Computed values

crystal  symmetry  case  method  remark  result  lab value
ordered Mg0.25Cd0.75S0.75Se0.25  R3m  -  PBE  -  cell volume per atom 26.2 Å^3/atom  -
LiInHf2O6  Pmm2  -  PET-OMat-S (machine-learned potential)  -  cell volume per atom 14.5 Å^3/atom  -
ScAl2N3  Cm  on the lattice of GaAl2N3  GLLB-SC  -  m_e* 0.40 mₑ  -
Ba3ZrTi2O9  Amm2  under biaxial strain of +1% in the (100) plane  WC  doubtful  hole effective mass (harmonic mean over directions) 1.429 mₑ  -
tantalum(IV) selenide  Pa-3  -  LDA  -  crystallographic density D_x 9.154 g/cc; mean distance to the closest neighbouring atom 2.571 Å; unit-cell parameter a 6.265 Å; avg. NN distance at the Se site (3 neighbors) 2.571 Å  TaSe2 (α): density 8.6 g/cm³
Ca2Cd3As3  P4mm  -  PBEsol  -  cell volume per atom 22.1 Å^3/atom  -
InSc2AlO6  R3  +1% biaxial strain in the (0001) plane  LDA  -  theoretical smallest direct gap 3.508 eV  -
GeCO4  Cc  -  PBE  doubtful  hole effective mass (harmonic mean over directions) 5.001 mₑ  -
CuAl5  Pmmn  external pressure of 3 GPa  LDA  -  DOS within ~0.4 eV of E_F 0.390 states/eV per atom  -
HfGeSi4N8  Pm  -  HSE06@PBE  -  theoretical bandgap energy 4.18 eV  -
MoNb2CN2  P3m1  -  PBEsol  -  cell volume per atom 10.5 Å^3/atom  -
Ga2AlP2As  P3m1  -  PBE  -  hole effective mass (harmonic mean over directions) 0.215 mₑ; Hill-averaged shear modulus G_H 46.39 GPa; VRH-averaged elastic modulus E 114.7 GPa; single-crystal elastic constant C11 141.7 GPa; single-crystal elastic constant C12 41.35 GPa  -